DFT results

At the LAK on r2SCAN geometries level, GaAlAs2 (P-4m2) with Mg on 6.25% of the Al sites (6.8×10²⁰ cm⁻³) (ordered alloy, periodic array of neutral dopants, at the undoped r2SCAN lattice, no spin-orbit coupling) (remark: not checked against measurements) shows an E_VBM − E_F of 0.172 eV and a depth of the Fermi level below the CBM of 1.950 eV.